According to PET-OMat-S (machine-learned potential), the sodium manganese fluoride Na₂MnF₆ [P3̄1m] (remark: without LO-TO splitting) has a top zone-centre optical mode of 567 cm⁻¹.